Calculated properties

With r²SCAN, we obtain for the (001) surface of B₂CoFeY (I4̄m2) (top layer half a plane of Y, then B) a workfunction of 1.93 eV. With r²SCAN, we obtain for the (110) surface of ErZn₁₂ (I4/mmm) (top layer half a plane of Zn, then 2 Zn and ErZn₂) a workfunction of 4.27 eV. With r²SCAN, we obtain for the (011) surface of Sb₃Sc₅ (Pnma) (top layer Sb, then Sc) a workfunction of 3.41 eV. With r²SCAN, we obtain for the (01-12) surface of Mg2Ni3Ga (R-3m) (ending in Mg over 2 Ni) a workfunction of 3.63 eV. With r²SCAN, we obtain for the (0001) surface of Ba10Al3Ge7 (P63/mcm) (ending in half a plane of Ba over 3 Ba) a workfunction of 1.83 eV. With r²SCAN, we obtain for the (100) surface of manganese tetraboride (MnB₄) (Pnnm) (top layer Mn, then B) a workfunction of 4.02 eV. Calculations on the (101) surface of CuGe₂LaMn (I4̄m2) (top layer half a plane of La, then Mn) with r²SCAN yield a workfunction of 2.93 eV. Calculations on the (001) surface of AsCu₃S₃Se (Cm) (top layer SeS, then 2 Cu) with r²SCAN yield a workfunction of 5.65 eV.